Calculated properties

Si2H6(ads) → SiH3SiH2(ads) + H(ads) over Cl-precovered (7.2 per nm²) Ru/Si-terminated RuSi(110) of the CsCl type (0.97 nm² cell) was studied in harmonic transition-state theory on r2SCAN+rVV10//rev-vdW-DF2 (remark: the same calculation in rev-vdW-DF2 missed its lab check on clean surfaces' barriers; the surface itself rearranges; the layer rearranges into a higher form than its reference, and a lower one may exist; any barrier to entering the layer is left out), where its log10 of the reactive sticking coefficient at 300 °C, neglecting site blocking by the layer equals 0.0.
P on Si's site next to a vacancy of Si in α-quartz SiO2 (space group P3221) (net spin 2 μB at charge +1 and 1 μB at charge 0) was studied in DD-r2SCAN (remark: one vibration describes it poorly; from an extrapolated curve; such barriers missed their lab check, and real ones can be far lower), where its classical barrier for hole capture at charge state 0 (configuration-coordinate diagram) equals 0.84 eV.
A C atom (in CH3; bonded to 3 H, and to O of the surface; one of 2 alike) of reacted AlMe3 (split into CH3Al (on O), CH3 (on O) and CH3CuO (with CuO from the slab, with no bond to the surface)) on bare (111) face of Cu2O (coverage 0.81 per nm²) was studied in HSE06 ΔSCF on r2SCAN+rVV10 geometries (remark: not checked against measurements; another termination may be more stable; the surface is metastable, as it has a lower form; includes a rearrangement of the slab; other products may be lower; less sure, as electrons probably drifted into a level that the hole pulls down), where its ΔE_B(C 1s) relative to gaseous Me3Al (reference C bound to 3 H and Al) equals 1.82 eV.
Al at the Σ9 (114)[1-10] symmetric tilt grain boundary in fcc Ir (substituting for Ir, 3.19 solute atoms per nm²) was studied in r2SCAN + Landauer transport (remark: this method missed its lab check on pure metals' clean boundaries; a lower structure may exist; may not be converged), where its ΔRA relative to the clean boundary equals 0.107 fΩ m², its areal resistance equals 0.657 fΩ m², its average reflection probability R equals 57.4 % and its Landauer conductance per unit cross-sectional area equals 0.8741 ×10¹⁵ S/m².
Within HSE06 on r2SCAN geometries, a Ga atom (with a share of the trapped electrons; neighbours O at 1.86, 1.90 and 1.98 Å; nearest metal Ga at 2.48 Å; 3.52 Å from the defect) at interstitial H (charge -1; as a hydroxyl; nearest metals Ga at 2.4 Å, Ga at 2.5 Å, In at 2.6 Å, Ga at 3.0 Å and Ga at 3.1 Å) in amorphous indium-gallium oxide (1:5 In:Ga) (remark: such values missed their lab check; a learned potential made the glass; metals trap two of the electrons, and in HSE06 such forms are almost never as stable as charge +1) is found to have a ⁷¹Ga quadrupole coupling C_Q (eQV_zz/h) of 25.9 MHz and an asymmetry parameter of the nuclear quadrupole interaction of 0.77.
Vacancy-assisted Sc migration in Ti-Al compound TiAl3 (space group I4/mmm) (on Al's site, paired with a vacancy of Al) was studied in RPBE on r2SCAN geometries (remark: not checked against measurements; an upper bound; activation energies built on it missed their lab check), where its migration energy in the (001) plane equals 1.69 eV, its upper bound on the migration barrier for three-dimensional diffusion equals 2.23 eV and its energy of the highest solute–vacancy exchange transition state above the lowest-energy solute–vacancy pair equals 0.85 eV.
An O atom (bonded to 1 In, 1 Ga and 1 Zn; 3.10 Å from the defect) at interstitial H (charge -1; as a hydroxyl; nearest metals Zn at 2.5 Å, Ga at 2.5 Å, Ga at 2.6 Å, Zn at 2.9 Å and Ga at 3.1 Å) in a-In–Ga–Zn–O with cation ratio In:Ga:Zn = 1:2:1 was studied in r2SCAN meta-GGA (remark: such values missed their lab check; a learned potential made the glass; it may ionize in a larger cell; metals trap two of the electrons, and in HSE06 such forms are almost never as stable as charge +1; includes a lasting rearrangement of the glass), where its ¹⁷O QCC (C_Q) equals 4.91 MHz and its asymmetry parameter of the nuclear quadrupole interaction equals 0.47.
Within optB86b-vdW on r2SCAN geometries, Ta_Zr in ZrB2 (zirconium boride) (space group P6/mmm) (rich limits set by the pure elements or spontaneous vacancies, ignoring other compounds) (remark: not checked against measurements; may not be converged with the cell's size) is found to have a heat of solution of bulk tantalum at the Zr-rich limit of 0.98 eV and a heat of solution of bulk tantalum at the B-rich limit of -2.18 eV.
Within DFT (PBEsol), the band of the bend of OH bonded to three Al (the 3rd highest in wavenumber of 4 such; one mode per cell) at the reacting site after the step O-H* + HfCl4 → O-HfCl3* + HCl on hydroxyl-covered α-Al2O3(1-102) with terminal OH at 4.1/nm² and bridge-bonded OH at 4.1/nm² (1.2 nm² cell) (remark: not checked against measurements; the product may have lower forms) is found to have a per-cell infrared absorption intensity for light polarized normal to the surface of 0.6 km/mol.
An O atom (bonded to C; O-C 1.19 Å; one of 2 alike) of intact adsorbed dicobalt hexacarbonyl tert-butylacetylene on bare NiSi(010), in the setting Pnma, whose b is the shortest axis (coverage 0.44 per nm²) was studied in PBEsol ΔSCF on r2SCAN+rVV10 geometries (remark: not checked against measurements; the thin slab distorts; the surface is metastable, as it has a lower form; partly dissociated, with a bond stretched by over 18%; a bond of the surface opens), where its ΔE_B(O 1s) + Φ(adsorbate-free surface), relative to gaseous Co2(CO)6(HC≡CtBu), O bonded to C equals -3.93 eV.
The etch step (*N)2(*NH)SiF + HF(g) + NH3(g) → (*N)(*NH)SiF2 + *NH + NH3(g) (HF breaking the Si-N back bond (to *N), with NH3 as the proton's relay) on β-Si3N4(0001) with 6.0 NH2 and 6.0 NH per nm² (1.50 nm² cell) was studied in ωB97M-V//r2SCAN+rVV10 (remark: r2SCAN+rVV10 missed its lab check on barriers; a better way to the gas may need less; a higher saddle may lie on the way; the saddle covers only a later part of the step), where its overall energy barrier, desorption included (largest energy rise from any state to any later state) equals 1.17 eV.
The etch step (*Ge)3GeH + F(g) → (*Ge)3Ge• + HF(g) (F• taking H) on (111) surface of germanium with every outermost atom terminated by a single hydrogen atom (1.25 nm² cell) was studied in r2SCAN+rVV10 (remark: not checked against measurements), where its overall reaction energy (isolated reactants to isolated products) equals -2.82 eV.
a single Nb adatom at an A step (with a square microfacet) of Cu(111) was studied in RPBE (remark: the same calculation in r2SCAN+rVV10 missed its lab check on metal adatoms; the adatom is metastable, as it's lower once it enters or rearranges the surface), where its energy change on adsorbing a free atom at the step's foot (negative if bound) equals -3.959 eV.
Within optB88-vdW//rev-vdW-DF2, C2H5* → C2H4* + H* on Al/Cu-terminated η2-CuAl(001) (axes b < c < a) (remark: the same calculation in rev-vdW-DF2 missed its lab check) is found to have an intrinsic activation energy of the surface step, from the adsorbed reactant of 1.36 eV.
The 11 non-hydroxyl O atoms (those within 4 Å of the defect) at interstitial H (charge -1; as a hydroxyl; nearest metals Zn at 2.2 Å, Zn at 2.3 Å, Ga at 2.4 Å, Ga at 2.5 Å and Zn at 2.6 Å) in amorphous gallium-zinc oxide (1:1 Ga:Zn) was studied in r2SCAN meta-GGA (remark: not checked against measurements; a learned potential made the glass; metals trap two of the electrons; includes a lasting rearrangement of the glass; without the cell's charged background, about 0.2 eV higher per unit of positive charge), where its average defect-induced change in the initial-state O 1s binding energy of the same atoms equals 0.08 eV.
Within ωB97M-V/SMD//B3LYP-D4 with no outer waters, the TeO2F(OH)²⁻ ion in water solution (seesaw, singlet) is found to have an E(HOMO) of -8.892 eV, a lowest virtual orbital energy ε_L (possibly a diffuse state) of 0.974 eV, an implicit solvation energy of -958.0 kJ/mol and a magnitude of the dipole moment with the center of mass as origin of 7.29 D.
Within DFT-LDA, Ca/Hf co-doped rocksalt Al0.67Sc0.33N with 8.33% Ca and 8.33% Hf on the cation sites (stress-free, one quasi-random Al24Sc16Hf4Ca4N48 cell) (remark: the same calculation in r2SCAN+rVV10 missed its lab check) is found to have an energy relative to the wurtzite phase of -37.1 meV per formula unit.
Within r2SCAN-D4/SMD//B3LYP-D4 with no outer waters, the aqueous conversion of [Ge(C2H3NO2)(OH)3]⁻ (trigonal bipyramidal, singlet, ligand bound by 1 O on N and 1 carbonyl O) to [Ge(C2H4NO2)(OH)4]⁻ (trigonal bipyramidal, singlet, ligand bound by 1 O on N, protonated at amide N) (balanced by liquid water; ligand, in any protonation state: acetohydroxamate) (remark: not checked against measurements) is found to have a standard free energy change ΔG° at 25 °C of 13.1 kJ/mol.
A Pt atom (in C8H13Pt; bonded to 7 C, and to Al of the surface) of the adsorbed product of the step Pt(MeCp)Me3 → Pt(MeCp)Me2* + Me* on bare Al(111) slab (coverage 0.91 per nm²) was studied in r2SCAN+rVV10 (remark: the product may have lower forms), where its shortest Pt-C bond distance equals 2.06 Å, its longest Pt–C bond length equals 2.44 Å, its adsorbate–substrate bond distance d(Pt–Al) equals 2.44 Å and its height h above the top non-H atom of the adsorbate-free slab equals 3.1 Å.
Within HISS, P_S in zinc-blende ZnS (net spin 0 μB at charge +3 and 1 μB at charge +2) (remark: it has rearranged away from the named sites; one charge is never the lowest (negative U); this method missed its lab check) is found to have a (+3/+2) thermodynamic transition level above the valence band edge of 0.33 eV and a (+3/+2) thermodynamic transition level below the conduction band edge of 3.59 eV.
Within RPBE on r2SCAN geometries, Be_Si in NbSi2 (niobium silicide) (space group P6_222) (remark: not checked against measurements) is found to have a defect formation energy of dissolved Be, chemical potentials fixed by bulk Be and bulk Si of 0.71 eV.
Within rev-vdW-DF2, interstitial P in the subsurface of Si-terminated TaSi2(10-12) (1.0 P atoms/nm², most stable site up to 2.15 Å deep) (remark: this method missed its lab check on pure metals; a host atom moved far off its site; metastable, as a structure with a displaced host atom lies over 1 eV lower) is found to have an E_abs(P) vs. PH3(g) − 3/2 H2(g) (exothermic if < 0) of 2.47 eV and a ΔE relative to on-surface P of 3.94 eV.
The N_O-Sr_Hf associate in HfZrO4 (hafnium zirconium oxide) (space group Pc) (polar orthorhombic phase, Hf and Zr in alternate (001) planes, charge 0, spin 1/2, on the O site with 2 Hf and 1 Zr at a mean 2.11 Å, about C1 symmetry, nucleus: O with 2 Zr at 2.06 to 2.18 Å and 1 Hf at 2.13 Å, 2.68 Å from the atom with the most spin) was studied in HSE06 hybrid DFT, where its ¹⁷O principal hyperfine coupling constant (smallest in magnitude) equals -5.88 MHz, its intermediate-magnitude principal value of the ¹⁷O hyperfine tensor equals -6.03 MHz, its largest-magnitude principal value of the ¹⁷O hyperfine tensor equals -20.4 MHz and its A_iso^core(¹⁷O) equals 3.66 MHz.
Within r2SCAN meta-GGA, an In atom (bonded to 4 O and 1 H; to 4 O without the defect; 2.13 Å from the defect) at interstitial H (charge -1; as H on metal; nearest metals Ga at 1.7 Å, In at 2.1 Å, In at 2.1 Å, In at 2.9 Å and Ga at 3.2 Å) in a-In–Ga–Zn–O with cation ratio In:Ga:Zn = 3:2:1 (remark: not checked against measurements; a learned potential made the glass; usually not the lowest form at this charge; without the cell's charged background, about 0.2 eV higher per unit of positive charge; with the core hole its sign may differ) is found to have an In 1s binding energy shift in the initial-state approximation, relative to the In mean in the pristine film of 0.41 eV and an initial-state In 1s core-level binding energy shift relative to the same atom in the defect-free structure of -0.02 eV.